Compound	Symmetry	Functional	Remark	Net moment [μB per atom]
Mn4Fe6Hg3	P-4m2	r2SCAN meta-GGA	-	0.00
BaPr2NiO5	P4/mbm	r2SCAN meta-GGA	4f moments left out	0.00
Li3CaLuSiN4	C2/m	r2SCAN meta-GGA	-	0.00
CaPbCu6Al8O24	Pm-3	r2SCAN meta-GGA	-	0.00
Mg2CoIr5B2	P4/mbm	r2SCAN meta-GGA	-	0.00
Na2Ni3O7	P63/m	r²SCAN+U	-	0.00
TaRe	Pm-3m	r2SCAN meta-GGA	-	0.00
GdBi5MnGe5Te15	Cm	r²SCAN+rVV10	the magnetic order is undecided	0.44
BaLaAu2Zn	Pmmn	r2SCAN meta-GGA	-	0.00
Pb12Ti11TcO35F	Fmm2	HSEsol	the magnetic order is undecided	0.03
rutile-type ZrO2	P42/mnm	HSE06 hybrid DFT	-	0.00
MgTi2N	P-3m1	r2SCAN meta-GGA	the magnetic order is undecided	0.02
Hf5Ir2Cu3AlSn4	Cmc21	r2SCAN meta-GGA	-	0.00
Ti3RuO8	Pmmm	r2SCAN meta-GGA	-	0.00
Ca6Lu2O9	P-3m1	r2SCAN meta-GGA	-	0.00
Hf2MoAl3	R-3m	r2SCAN meta-GGA	-	0.00
GaAlSbAs	R3m	r²SCAN+rVV10	-	0.00
Pd2ThSe2	P-3m1	r2SCAN meta-GGA	-	0.00
Cs2HfTa3O9F3	P-43m	r2SCAN meta-GGA	-	0.00
Ba2CuGaS4	I-4	HSE06 hybrid DFT	-	0.00
PrMg2Ni9	R-3m	r2SCAN meta-GGA	4f moments left out	0.27
Ba2IrNbO6	P63mc	HSE06 hybrid DFT	-	0.00
Y4Te4S	I4/m	r2SCAN meta-GGA	-	0.00
CoNi3As8	R-3	r2SCAN meta-GGA	-	0.00